DFT results

1. cubic Mo$_{7}$In (Im$\bar{3}$m): PET-OMat-S (machine-learned potential) isotropic shear modulus μ (Hill approximation) 76.87 GPa, E$_{VRH}$ 206.1 GPa, stiffness matrix element C11 294.6 GPa, stiffness matrix element C12 176.3 GPa, stiffness matrix element C44 91.56 GPa, largest normal-mode wavenumber at the simulation cell's Brillouin-zone center 279.9 cm-1
2. antifluorite dipotassium hexachloroplatinate, neutral vacant Cl site, 36-atom cell, from the pure elements: GGA-PBEsol defect formation energy 1.74 eV
3. trigonal SnSi$_{2}$Ge$_{3}$ (P3m1), Bi at the Sn position, 1 in 4: r²SCAN (remark: doubtful: it includes the strain energy of another functional's geometry) ΔE$_{sub}$ 1.11 eV
4. BPC$_{2}$, thin film exposing the (110) face, about 11 Å thick ({112} on the underlying tetragonal axes): HSE06@PBE electron affinity (EA) 4.37 eV
5. (100)-oriented orthorhombic ordered In$_{0.4}$Ga$_{0.6}$Sb surface (Imm2), 4.4 Å film: WC electron affinity (EA) 3.67 eV
6. Nb2WCrN2 (P4mm), neutral Nb-on-W antisite, 24-atom cell: GGA-PBE N(E) within ~0.4 eV of E$_{F}$ 0.361 states/eV per atom
7. (100)-oriented orthorhombic Cu$_{2}$SrO$_{3}$ surface (Cmmm), 4.0 Å film: GGA-PBE N(E) within ~0.2 eV of E$_{F}$ 0.597 states/eV per atom
8. trigonal Zn$_{2}$Cd$_{2}$S$_{3}$Te (P3m1), Sb at the Te position, 1 in 4: HSE06+D3(BJ) calculated highest occupied to lowest unoccupied eigenvalue gap 0.000 eV
9. orthorhombic Nb$_{2}$TaCN$_{2}$ (Immm), neutral vacant Nb site, 30-atom cell: GGA-PBE (remark: doubtful: the cells may differ in a second way, such as a distortion that only some of them made, so their differences needn't come from the stated change) N(E) within ~0.4 eV of E$_{F}$ 0.374 states/eV per atom
10. TiAs (P63/mmc): SevenNet-0 (machine-learned potential) formation energy -0.95 eV/atom
11. In (Im-3m), (110) surface, 13.5 Å film: PBE+D3 (remark: doubtful: it includes the strain energy of another functional's geometry) surface formation energy 0.48 J m-2 [measured: In (I4/mmm): mean surface energy 0.63 J/m² (generally measured just below melting point)]
12. monoclinic ordered Hf$_{0.5}$Zr$_{0.5}$O$_{2}$ (Pc): GGA-PBEsol V/N 11.1 Å³ per atom
13. trigonal SnZnCdNi (P3m1): SevenNet-l3i5 (machine-learned potential) (remark: without LO-TO splitting) highest-frequency Γ mode without LO–TO splitting 244 cm-1
14. tetragonal LuSi$_{2}$NbO$_{8}$ (I$\bar{4}$m2): HSE06@PBE calculated band gap E$_{g}$ 4.80 eV
15. (010)-oriented orthorhombic dinickel germanide surface, 3.8 Å film: LDA (remark: doubtful: it includes the strain energy of another functional's geometry) surface formation energy 2.02 J m-2
16. tetragonal scandium(III) phosphate (I$\bar{4}$): GGA-PBE a-axis length 5.722 Å, c-axis length 8.094 Å, theoretical density 1.754 g/cm³, average nearest-neighbour interatomic distance 1.614 Å, smallest interatomic separation 1.544 Å [measured: ScPO4 (pretulite, I41/amd): density 3.71 g/cm³ (calculated from X-ray cell)]